Computed values

Calculations on SiIBr2 (C2/m) with MACE-MPA-0+D3(BJ) (machine-learned potential) yield a lowest optical phonon at the zone centre (negative if imaginary) of 24.36 cm⁻¹.

With PET-MAD-S 1.6 (machine-learned potential), we obtain for Zr$_{5}$Se$_{4}$ (zirconium selenide) (I4/m) (-1% uniaxial strain along [110]) an energy relative to the unstrained cell of 0.781 meV/atom and a uniaxial stress, positive in tension of -1.143 GPa.